DFT results

[PBEsol] FeB-type TiSi: DOS within ~0.2 eV of EF = 0.315 states/eV per atom
[PBE] orthorhombic RuGeO4 [#65], (010) slab, 12.7 Å thick: DOS within ~0.2 eV of EF = 0.507 states/eV per atom
[LDA] fcc Au: DOS within ~0.2 eV of EF = 0.286 states/eV per atom, mean Fermi speed = 13.29 10⁵ m/s
[WC] hexagonal MgSnN2 [#187], (11-20) slab, 5.6 Å thick (remark: doubtful): DOS within ~0.2 eV of EF = 0.113 states/eV per atom
[PBE] rhombohedral ZnSnBi2 [#160]: DOS within ~0.2 eV of EF = 0.178 states/eV per atom, mean Fermi speed = 5.646 10⁵ m/s
[WC] rhombohedral Ba2P [#166], (10-11) slab, 11.7 Å thick: DOS within ~0.2 eV of EF = 0.462 states/eV per atom
[PBEsol] orthorhombic NbMo [#65], (100) slab, 8.1 Å thick: DOS within ~0.2 eV of EF = 1.122 states/eV per atom
[PBEsol] Cu2Sb-type MnAlGe [#129], (001) slab, 5.8 Å thick: DOS within ~0.2 eV of EF = 0.443 states/eV per atom, spin polarization near the Fermi level = 25.43 %, highest spin magnetic moment among all atomic sites = 2.152 μ_B
[LDA] trigonal SnC [#156], (11-20) slab, 7.2 Å thick (remark: doubtful): DOS within ~0.2 eV of EF = 0.134 states/eV per atom
[r2SCAN+SOC] L12 TiPt3 [#221]: DOS within ~0.2 eV of EF = 0.351 states/eV per atom, mean Fermi speed = 2.671 10⁵ m/s
[PBE] hexagonal LiCu2Cd [#194]: DOS within ~0.2 eV of EF = 0.304 states/eV per atom
[WC] hcp Ni [#194]: DOS within ~0.2 eV of EF = 2.049 states/eV per atom, mean Fermi speed = 2.103 10⁵ m/s, spin polarization near the Fermi level = -83.15 %, highest spin magnetic moment among all atomic sites = 0.657 μ_B; vs observed: Ni (fcc, Fm-3m): ordered moment 0.6 μB (for Ni, 0 K, neutron diffraction)
[PBEsol] orthorhombic PtPdSi2 [#31], (100) slab, 3.5 Å thick: DOS within ~0.2 eV of EF = 0.639 states/eV per atom
[PBE] LaYSb2 [R-3m], (11-20) surface, 6.8 Å film: DOS within ~0.2 eV of EF = 0.541 states/eV per atom
[PBE+D3(BJ)] monoclinic PtPdTe2Se2 [#6]: DOS within ~0.2 eV of EF = 0.429 states/eV per atom
[optB86b-vdW] CV2, thin (10-10)-oriented layer, around 10 Å in thickness: DOS within ~0.2 eV of EF = 0.866 states/eV per atom
[r2SCAN] CsCl-type LaZn [#221]: DOS within ~0.2 eV of EF = 1.012 states/eV per atom, mean Fermi speed = 4.069 10⁵ m/s
[optB88-vdW] CsCl-type RuSi [#221], (110) slab, 10.2 Å thick: DOS within ~0.2 eV of EF = 0.369 states/eV per atom
[r2SCAN] orthorhombic PdSe2, (100) slab, 15.8 Å thick: DOS within ~0.2 eV of EF = 0.546 states/eV per atom
[PBEsol] monoclinic CoNiGeSi [#11], (010) slab, 4.9 Å thick: DOS within ~0.2 eV of EF = 0.641 states/eV per atom
[PBE] cubic La3Sn [#221], (111) slab, 5.8 Å thick: DOS within ~0.2 eV of EF = 1.116 states/eV per atom
[LDA] Zr2TaC2N [I4/mmm], (001) surface, 6.8 Å film: DOS within ~0.2 eV of EF = 0.286 states/eV per atom
[PBE] FeCo2, thin (0001)-oriented layer, approx. thickness: 12 Å, orientation: {111} (parent cubic basis): DOS within ~0.2 eV of EF = 1.257 states/eV per atom, spin polarization near the Fermi level = -72.24 %, highest spin magnetic moment among all atomic sites = 2.461 μ_B
[LDA] trigonal TaNbC [#156], (11-20) slab, 7.8 Å thick: DOS within ~0.2 eV of EF = 0.620 states/eV per atom